With r2SCAN+rVV10, we obtain for Ni3Se4O2 [R3] a bulk modulus of 89 GPa.

With DFT (PBEsol), we obtain for Ga4AlAs4N [P1] a bulk modulus of 84 GPa.

Calculations on MgBeZn4Te6 [P3m1] with DFT (PBEsol) yield a bulk modulus of 49 GPa.

Calculations on Nb2Ni [I4/mcm] with MACE-MPA-0 (machine-learned potential) yield a bulk modulus of 195 GPa.

With PET-OMAD-S (machine-learned potential), we obtain for CaMgGe [F-43m] a bulk modulus of 46 GPa.

Calculations on ZrTi2NbN4 [P4/mmm] with SevenNet-0 (machine-learned potential) yield a bulk modulus of 288 GPa.

With MACE-MPA-0 (machine-learned potential), we obtain for Nb2P3 [P-6m2] a bulk modulus of 159 GPa.

With DFT (PBEsol), we obtain for ordered Sc0.625Al0.375N [R-3m] a bulk modulus of 227 GPa.

Experiment gives CaO (Fm-3m) a bulk modulus of 112 GPa (298 K, isothermal). With r2SCAN meta-GGA, we obtain for CaO [P63/mmc] a bulk modulus of 94 GPa.

Calculations on MoAl3Cu2 [P4/mmm] with EAM (force field) (remark: doubtful: it relaxed to a cell whose proportions differ from the given one's by over 8%) yield a bulk modulus of 106 GPa.

With DFT (PBEsol), we obtain for In6AsP3Sb2 [P1] a bulk modulus of 55 GPa.

In experiments on Rb (Im-3m), the bulk modulus is 2.5 GPa (bcc). Calculations on Rb [Im-3m] with DFT (PBEsol) yield a bulk modulus of 3 GPa.

Calculations on Rb5NaSOTe [P4mm] with DFT (PBEsol) yield a bulk modulus of 14 GPa.

With PET-OMat-S (machine-learned potential), we obtain for Co2PdNi3As3 [Amm2] a bulk modulus of 164 GPa.

With EAM (force field), we obtain for Ti5CuAl4 [P4/mmm] a bulk modulus of 76 GPa.

With PET-OMAD-S (machine-learned potential), we obtain for Mn3Fe [Pm-3m] a bulk modulus of 280 GPa.

Calculations on Cs3LaY2S6 [Cm] with PET-OMat-S (machine-learned potential) yield a bulk modulus of 38 GPa.

Calculations on ordered Mg0.6Zn0.4O [R-3m] with PET-OMat-S (machine-learned potential) yield a bulk modulus of 152 GPa.

With DFT (PBEsol), we obtain for CoB [P6_3/mmc] a bulk modulus of 303 GPa.

Calculations on Hf2SiGeO8 [I-4m2] with PET-OMAD-S (machine-learned potential) yield a bulk modulus of 219 GPa.

With DFT (PBEsol), we obtain for Y2ScIn2 [Immm] a bulk modulus of 62 GPa.

Calculations on YAu2AgGa2 [P-3m1] with DFT (PBEsol) yield a bulk modulus of 106 GPa.

With MACE-MPA-0 (machine-learned potential), we obtain for AgCd2GaO4 [Pmn2_1] a bulk modulus of 88 GPa.

With PET-MAD-S 1.6 (machine-learned potential), we obtain for In2AlAs3 [P-3m1] a bulk modulus of 70 GPa.

Calculations on TaTiCrRu [P4mm] with MACE-MPA-0 (machine-learned potential) yield a bulk modulus of 211 GPa.

Calculations on GaNbO4 [F-43m] with SevenNet-0 (machine-learned potential) yield a bulk modulus of 81 GPa.

With DFT (PBEsol), we obtain for ordered Sc0.2Ga0.8N [I-4m2] a bulk modulus of 177 GPa.

With DFT (PBEsol), we obtain for SrAgRhH6 [F-43m] a bulk modulus of 56 GPa.

With PET-OMAD-S (machine-learned potential), we obtain for Ta2Mo2CN [Pm] a bulk modulus of 265 GPa.

With DFT (PBEsol), we obtain for Nb3Mo4 [R3m] a bulk modulus of 239 GPa.

With r2SCAN meta-GGA, we obtain for NaAgS [Cmme] a bulk modulus of 32 GPa.

Calculations on RhPtAl2 [Cmmm] with DFT (PBEsol) yield a bulk modulus of 208 GPa.